First-principles data

The reaction O-H* + Ru(tmm)(CO)3 → O-Ru(CO)3(tmm·H)* (Ru(tmm)(CO)3 = tricarbonyl(trimethylenemethane)ruthenium) at a full inhibitor layer of (dimethylamino)trimethylsilane (bound by SiMe3(NMe2) + H* → SiC3H9* + C2H7N; 3.9 per nm²) on amorphous Ta₂O₅ with 4.7×10¹⁴ OH/cm² (1.27 nm² slab cell, gas phase at 10 Pa) was studied in transition-state theory on HSE06-D3(BJ)//r2SCAN+rVV10 (remark: not checked against measurements; a structure isn't fully relaxed; from a constrained structure, not a true saddle; one patch of a glass that a learned potential made; the final products' energy is unknown; the slab has a lower form; with estimated vibrations), where its log10 of the net rate per site in s⁻¹, ignoring competing reactions (150 °C) equals -70.8, its log10 of the net rate per site in s⁻¹, ignoring competing reactions (250 °C) equals -57.4 and its log10 of the net rate per site in s⁻¹, ignoring competing reactions (350 °C) equals -48.3.
Within transition-state theory on r2SCAN+rVV10, the reaction HfCl4 → HfCl3* + Cl* at a full inhibitor layer of 3-hexyne (bound by hexyne → C6H9* + ½ H2; 3.2 per nm²) on bare Ru(0001) (1.57 nm² cell, gas at 10 Pa) (remark: not checked against measurements; an unconfirmed saddle; the product can fall back, so it assumes a further step that takes 1 s; with estimated vibrations) is found to have a log10 of the net rate per site in s⁻¹, ignoring competing reactions (150 °C) of -16.3, a log10 of the net rate per site in s⁻¹, ignoring competing reactions (250 °C) of -15.7 and a log10 of the net rate per site in s⁻¹, ignoring competing reactions (350 °C) of -15.3.
The reaction Ru(dmpd)2 → C14H21Ru* + H* (by C-H scission; Ru(dmpd)2 = bis(2,4-dimethylpentadienyl)ruthenium) on a-MoO₃ with 4.1 OH/nm² (Mo native oxide model) (1.46 nm² slab cell, gas phase at 10 Pa) was studied in transition-state theory on HSE06-D3(BJ)//r2SCAN+rVV10 (remark: r2SCAN+rVV10 missed its lab check on sticking probabilities; a by-product's leaving isn't counted; a structure isn't fully relaxed; from a constrained structure, not a true saddle; includes a surface proton's move; its electronic state is in doubt; one patch of a glass that a learned potential made; the product can fall back, so it assumes a further step that takes 1 s; with estimated vibrations), where its log10 of the net rate per site in s⁻¹, ignoring competing reactions (150 °C) equals -12.1, its log10 of the net rate per site in s⁻¹, ignoring competing reactions (250 °C) equals -13.3, its log10 of the net rate per site in s⁻¹, ignoring competing reactions (350 °C) equals -14.1 and its log10 of the net rate per site in s⁻¹, ignoring competing reactions (450 °C) equals -14.6.
The reaction [C6H6N]* + HfCp2Cl2 → Cl* + [C6H6N]Hf(C5H5)2Cl (HfCp2Cl2 = dichlorobis(cyclopentadienyl)hafnium) at a full inhibitor layer of aniline (bound by aniline + OH* → C6H6N* + H2O; 4.2 per nm²), less one molecule per cell, on amorphous HfO₂ with 6.7×10¹⁴ OH/cm² (1.19 nm² slab cell, gas phase at 10 Pa) was studied in transition-state theory on optB88-vdW//r2SCAN+rVV10 (remark: not checked against measurements; from a constrained structure, not a true saddle; one patch of a glass that a learned potential made; with estimated vibrations), where its log10 of the net rate per site in s⁻¹, ignoring competing reactions (150 °C) equals -11.9, its log10 of the net rate per site in s⁻¹, ignoring competing reactions (250 °C) equals -9.7 and its log10 of the net rate per site in s⁻¹, ignoring competing reactions (350 °C) equals -8.2.
Within transition-state theory on r2SCAN+rVV10, the reaction O-H* + Mo(NtBu)2(NMe2)2 → O-Mo(NtBu)(NHtBu)(NMe2)2* (Mo(NtBu)2(NMe2)2 = bis(tert-butylimido)bis(dimethylamido)molybdenum) on amorphous Al₂O₃ with 7.2×10¹⁴ OH/cm² (2.22 nm² slab cell, gas phase at 10 Pa) (remark: this method missed its lab check on sticking probabilities; a lower path may exist; a proton moves first, over the path's highest saddle; includes a surface proton's move; one patch of a glass that a learned potential made; the product can fall back, so it assumes a further step that takes 1 s; the product is barely a minimum; the slab has a lower form) is found to have a log10 of the net rate per site in s⁻¹, ignoring competing reactions (150 °C) of -0.4, a log10 of the net rate per site in s⁻¹, ignoring competing reactions (250 °C) of -4.1, a log10 of the net rate per site in s⁻¹, ignoring competing reactions (350 °C) of -6.7 and a log10 of the net rate per site in s⁻¹, ignoring competing reactions (450 °C) of -8.6.
Within transition-state theory on optB88-vdW//r2SCAN+rVV10, the reaction HfCp(NMe2)3 → C11H22HfN3* + H* (by C-H scission; HfCp(NMe2)3 = (cyclopentadienyl)tris(dimethylamido)hafnium) at a full inhibitor layer of (dimethylamino)trimethylsilane (bound by SiMe3(NMe2) → SiC5H14N* + ½ H2; 2.0 per nm²) on bare (110) face of tungsten (1.48 nm² slab cell, gas phase at 10 Pa) (remark: not checked against measurements; assumes that the H is carried off; the inhibitors move aside, over an unknown barrier; with estimated vibrations) is found to have a log10 of the net rate per site in s⁻¹, ignoring competing reactions (150 °C) of -11.3, a log10 of the net rate per site in s⁻¹, ignoring competing reactions (250 °C) of -10.5 and a log10 of the net rate per site in s⁻¹, ignoring competing reactions (350 °C) of -10.0.
The reaction Ge2H6 → GeH2* + H* + GeH3* (in which further bonds part too) on bare Si₀.₅Ge₀.₅(100) slab whose surface dimers are buckled with p(2×2) periodicity (1.22 nm² slab cell, gas phase at 10 Pa) was studied in transition-state theory on optB88-vdW//r2SCAN+rVV10 (remark: r2SCAN+rVV10 missed its lab check on sticking probabilities; a lower path may exist; one random arrangement of the alloy; other bonds change too; with estimated vibrations), where its log10 of the net rate per site in s⁻¹, ignoring competing reactions (150 °C) equals -1.1, its log10 of the net rate per site in s⁻¹, ignoring competing reactions (250 °C) equals -1.0, its log10 of the net rate per site in s⁻¹, ignoring competing reactions (350 °C) equals -0.9 and its log10 of the net rate per site in s⁻¹, ignoring competing reactions (450 °C) equals -0.8.
The reaction O-[C4H12NSi]* + AlMe3 → O-AlMe2* + [C4H12NSi]Me (AlMe3 = trimethylaluminium) at a full inhibitor layer of bis(dimethylamino)dimethylsilane (bound by SiMe2(NMe2)2 + H* → SiC4H12N* + C2H7N; 2.1 per nm²), less one molecule per cell, on amorphous SiO₂ with 4.1×10¹⁴ OH/cm² (1.45 nm² slab cell, gas phase at 10 Pa) was studied in transition-state theory on r2SCAN+rVV10 (remark: not checked against measurements; one patch of a glass that a learned potential made; the reference layer relaxed to a lower form; the slab has a lower form; with estimated vibrations), where its log10 of the net rate per site in s⁻¹, ignoring competing reactions (150 °C) equals -12.5, its log10 of the net rate per site in s⁻¹, ignoring competing reactions (250 °C) equals -9.8 and its log10 of the net rate per site in s⁻¹, ignoring competing reactions (350 °C) equals -8.2.
The reaction CoCp2 → Co(C5H5)* + C5H5* (CoCp2 = bis(cyclopentadienyl)cobalt) at a full inhibitor layer of aniline (bound by aniline → C6H6N* + ½ H2; 2.0 per nm²), less one molecule per cell, on bare (0001) face of cobalt (1.47 nm² slab cell, gas phase at 10 Pa) was studied in transition-state theory on optB88-vdW//r2SCAN+rVV10 (remark: not checked against measurements; from a constrained structure, not a true saddle; with estimated vibrations), where its log10 of the net rate per site in s⁻¹, ignoring competing reactions (150 °C) equals 2.7, its log10 of the net rate per site in s⁻¹, ignoring competing reactions (250 °C) equals 2.4 and its log10 of the net rate per site in s⁻¹, ignoring competing reactions (350 °C) equals 1.8.
The reaction [C2H3O2]* + Ru(tmm)(CO)3 → [C2H3O2]Ru(tmm)(CO)2* + CO (Ru(tmm)(CO)3 = tricarbonyl(trimethylenemethane)ruthenium) at a full inhibitor layer of acetic acid (bound by AcOH + OH* → C2H3O2* + H2O; 4.1 per nm²) on amorphous TiO₂ with 4.1×10¹⁴ OH/cm² (1.46 nm² slab cell, gas phase at 10 Pa) was studied in transition-state theory on optB88-vdW//r2SCAN+rVV10 (remark: not checked against measurements; an unconfirmed saddle; one patch of a glass that a learned potential made; with estimated vibrations), where its log10 of the net rate per site in s⁻¹, ignoring competing reactions (150 °C) equals -12.2, its log10 of the net rate per site in s⁻¹, ignoring competing reactions (250 °C) equals -10.1 and its log10 of the net rate per site in s⁻¹, ignoring competing reactions (350 °C) equals -8.6.
The reaction N-H* + Mo(MeCp)(CO)2(NO) → N-Mo(CO)2(NO)* + MeCpH (Mo(MeCp)(CO)2(NO) = dicarbonyl(methylcyclopentadienyl)(nitrosyl)molybdenum) at a full inhibitor layer of acetic acid (bound by AcOH + NH2* → C2H3O2* + NH3; 4.3 per nm²) on a-Si₃N₄ with 4.3 NH₂/nm² and 4.3 NH/nm² (1.16 nm² slab cell, gas phase at 10 Pa) was studied in transition-state theory on r2SCAN+rVV10 (remark: not checked against measurements; its edge-sharing tetrahedra may be unusually reactive; one patch of a glass that a learned potential made; the slab has a lower form; with estimated vibrations), where its log10 of the net rate per site in s⁻¹, ignoring competing reactions (150 °C) equals -23.2, its log10 of the net rate per site in s⁻¹, ignoring competing reactions (250 °C) equals -19.2 and its log10 of the net rate per site in s⁻¹, ignoring competing reactions (350 °C) equals -16.5.
Within transition-state theory on optB88-vdW//r2SCAN+rVV10, the reaction MoO2Cl2 → MoO2Cl* + Cl* at a full inhibitor layer of 2,2,6,6-tetramethyl-3,5-heptanedione (enol) (bound by Hthd → C11H19O2* + ½ H2; 1.3 per nm²), less one molecule per cell, on bare (110) face of molybdenum (1.54 nm² slab cell, gas phase at 10 Pa) (remark: not checked against measurements; an upper limit; with estimated vibrations) is found to have a log10 of the net rate per site in s⁻¹, ignoring competing reactions (250 °C) of 4.2, a log10 of the net rate per site in s⁻¹, ignoring competing reactions (400 °C) of 4.2 and a log10 of the net rate per site in s⁻¹, ignoring competing reactions (550 °C) of 4.1.
Within transition-state theory on HSE06-D3(BJ)//r2SCAN+rVV10, the reaction Ru(tmm)(CO)3 → Ru(tmm)(CO)2* + CO (Ru(tmm)(CO)3 = tricarbonyl(trimethylenemethane)ruthenium) at a full inhibitor layer of acetylacetone (enol) (bound by Hacac + OH* → C5H7O2* + H2O; 2.8 per nm²), less one molecule per cell, on wz-CoO(0001) with 5.7 bridging OH nm⁻², as a model of the native oxide on cobalt (1.40 nm² slab cell, gas phase at 10 Pa) (remark: not checked against measurements; from a constrained structure, not a true saddle; with estimated vibrations) is found to have a log10 of the net rate per site in s⁻¹, ignoring competing reactions (150 °C) of -17.5, a log10 of the net rate per site in s⁻¹, ignoring competing reactions (250 °C) of -14.3 and a log10 of the net rate per site in s⁻¹, ignoring competing reactions (350 °C) of -12.0.
Within transition-state theory on HSE06-D3(BJ)//r2SCAN+rVV10, the reaction O-H* + HfCl4 → O-HfCl3* + HCl at a full inhibitor layer of butanethiol (bound by BuSH + OH* → C4H9S* + H2O; 5.2 per nm²) on amorphous InGaZnO4 with 6.9 OH per nm² (1.16 nm² cell, gas at 10 Pa) (remark: not checked against measurements; a higher saddle may lie on the way; from a constrained structure, not a true saddle; one patch of a glass that a learned potential made; the slab has a lower form; the true top may be higher; with estimated vibrations) is found to have a log10 of the net rate per site in s⁻¹, ignoring competing reactions (150 °C) of -7.5, a log10 of the net rate per site in s⁻¹, ignoring competing reactions (250 °C) of -6.4 and a log10 of the net rate per site in s⁻¹, ignoring competing reactions (350 °C) of -5.7.
Within transition-state theory on optB88-vdW//r2SCAN+rVV10, the reaction [C2H3O2]* + Zr(NMe2)4 → NMe2* + [C2H3O2]Zr(NMe2)3* (Zr(NMe2)4 = tetrakis(dimethylamido)zirconium) at a full inhibitor layer of acetic acid (bound by AcOH → C2H3O2* + ½ H2; 6.7 per nm²), less one molecule per cell, on bare (111) face of copper (1.48 nm² slab cell, gas phase at 10 Pa) (remark: not checked against measurements; from a constrained structure, not a true saddle; the product can fall back, so it assumes a further step that takes 1 s; the top may be a constrained point on the way into the layer; with estimated vibrations) is found to have a log10 of the net rate per site in s⁻¹, ignoring competing reactions (150 °C) of -4.4, a log10 of the net rate per site in s⁻¹, ignoring competing reactions (250 °C) of -6.9 and a log10 of the net rate per site in s⁻¹, ignoring competing reactions (350 °C) of -8.6.
Within transition-state theory on r2SCAN+rVV10, the reaction SiH4 → SiH3* + H* (opening one of the surface's Si-Si bonds) on H–Si(110) (every top-layer Si singly H-terminated) (1.25 nm² slab cell, gas phase at 10 Pa) (remark: this method missed its lab check on sticking probabilities; the product can fall back, so it assumes a further step that takes 1 s; with estimated vibrations) is found to have a log10 of the net rate per site in s⁻¹, ignoring competing reactions (150 °C) of -26.9, a log10 of the net rate per site in s⁻¹, ignoring competing reactions (250 °C) of -21.4, a log10 of the net rate per site in s⁻¹, ignoring competing reactions (350 °C) of -19.4 and a log10 of the net rate per site in s⁻¹, ignoring competing reactions (450 °C) of -18.3.
Within transition-state theory on r2SCAN+rVV10, the reaction Ru(EtCp)2 → C14H17Ru* + H* (by C-H scission, on the surface's metal atoms; Ru(EtCp)2 = bis(ethylcyclopentadienyl)ruthenium) at a full inhibitor layer of butanal (bound by butanal → C4H7O* + ½ H2; 5.6 per nm²), less one molecule per cell, on bare TiN(100) surface (1.78 nm² slab cell, gas phase at 10 Pa) (remark: not checked against measurements; a higher saddle may lie on the way; an unconfirmed saddle; assumes that the H is carried off; with estimated vibrations) is found to have a log10 of the net rate per site in s⁻¹, ignoring competing reactions (150 °C) of -19.1, a log10 of the net rate per site in s⁻¹, ignoring competing reactions (250 °C) of -15.6 and a log10 of the net rate per site in s⁻¹, ignoring competing reactions (350 °C) of -13.2.